Fe2Co3Ni3 in P4mm by RPBE → magnetic moment 1.51 μB/atom
manganese(II) telluride in P63/mmc by HSE (remark: not the ground state) → magnetic moment 2.26 μB/atom
Mg6Fe16P7 in Fm-3m by GGA-PBE → magnetic moment 0.23 μB/atom
TaMnB2 in Amm2, under biaxial strain of +1.5% in the (010) plane, other dimensions fixed by PW91 → magnetic moment 0.43 μB/atom
BaMnAu2 in P4/mmm by GGA-PBEsol → magnetic moment 1.05 μB/atom
CoNiSi2 in Pmm2 by GGA-PBE → magnetic moment 0.08 μB/atom
Mo2VReS8 in P-6m2 by HSEsol → magnetic moment 0.13 μB/atom
Fe3Co4Pt5 in Pmmm by GGA-PBE → magnetic moment 1.48 μB/atom
PbBiFeTiO6 in Imm2, biaxially strained by +1% in the (001) plane by GGA-PBEsol → magnetic moment 0.50 μB/atom
MnCo6Pt in P4/mmm by GGA-PBEsol (remark: doubtful) → magnetic moment 0.66 μB/atom
alpha-ferrous sulphate in Cmcm, alternating spin-up and spin-down (110) planes by GGA-PBE → magnetic moment 0.00 μB/atom
RuMn3O8 in Pm, uniaxial strain ∥ [100]: +1.6%, transverse dimensions constant by GGA-PBEsol (remark: not the ground state; doubtful) → magnetic moment 0.58 μB/atom
CoNiI4 in C2/m, under biaxial strain of +3% in the (100) plane, other dimensions fixed by vdW-DF-C09 → magnetic moment 0.51 μB/atom
spinel MgNi2O4, alternating spin-up and spin-down (001) planes by GGA-PBEsol → magnetic moment 0.00 μB/atom
Fe2CoPt2Ir3 in Pmm2, under biaxial strain of -3% in the (010) plane, other dimensions fixed by GGA-PBEsol → magnetic moment 0.81 μB/atom
CoZnTe2 in P-4m2, +1.5% biaxial strain in the (001) plane by GGA-PBEsol → magnetic moment 0.00 μB/atom
LiCr3O8 in Pnnm, spins ferromagnetic by revTPSS → magnetic moment 0.25 μB/atom
MoMn in Cmmm by GGA-PBE → magnetic moment 0.70 μB/atom
Fe2GaP in P21, +1.5% biaxial strain in the (001) plane by GGA-PBEsol → magnetic moment 0.50 μB/atom
HfZr6VN8 in P2/m by r²SCAN → magnetic moment 0.12 μB/atom
Li3V3TiO8 in P21/c by r²SCAN → magnetic moment 0.00 μB/atom
CoCu in P-6m2 by revTPSS → magnetic moment 0.79 μB/atom
SnReS4 in P3m1 by LDA (VWN) → magnetic moment 0.11 μB/atom
PtNi2 in I4/mmm, uniaxial strain ∥ [110]: +1.6%, transverse dimensions constant by GGA-PBE → magnetic moment 0.56 μB/atom